{"compound": "monoclinic Hf₃CrN₅", "space_group": "No. 8", "method": "r2SCAN meta-GGA", "maximum atomic magnetic moment μ_max [μ_B]": 2.33, "J_s [T]": 0.00, "ferromagnetic stabilization energy relative to the lowest competing magnetic order [meV per magnetic atom]": -41}
{"compound": "orthorhombic Zn₃Fe₃As₄", "space_group": "No. 59", "method": "r2SCAN+rVV10", "maximum atomic magnetic moment μ_max [μ_B]": 2.91, "J_s [T]": 0.00, "ferromagnetic stabilization energy relative to the lowest competing magnetic order [meV per magnetic atom]": -238}